First-principles data

Within DFT-PBEsol, one Nb adatom at the triangular-microfaceted B step of the Ru(0001) surface (remark: the same calculation in r2SCAN+rVV10 missed its lab check on metal adatoms) is found to have an adatom binding energy at the foot of the step, relative to the free atom (negative if bound) of -8.168 eV.
Within RPBE, one Ni adatom at the triangular-microfaceted B step of the Co(0001) surface (remark: the same calculation in r2SCAN+rVV10 missed its lab check on metal adatoms) is found to have an adatom binding energy at the foot of the step, relative to the free atom (negative if bound) of -3.872 eV.
Within r2SCAN+rVV10, a single Ti adatom at a type-A step edge (square microfacet) of Pd(111) (remark: this method missed its lab check on metal adatoms; the adatom is metastable, as it's lower once it enters or rearranges the surface; the slab's magnetism may be an artefact) is found to have an adatom binding energy at the foot of the step, relative to the free atom (negative if bound) of -6.946 eV.
Within r2SCAN+rVV10, one Zn adatom at the triangular-microfaceted B step of the Al(111) surface (remark: this method missed its lab check on metal adatoms) is found to have an adatom binding energy at the foot of the step, relative to the free atom (negative if bound) of -1.529 eV.
a single Pt adatom at a type-A step edge (square microfacet) of Ir(111) was studied in DFT-PBEsol (remark: the same calculation in r2SCAN+rVV10 missed its lab check on metal adatoms), where its adatom binding energy at the foot of the step, relative to the free atom (negative if bound) equals -6.727 eV.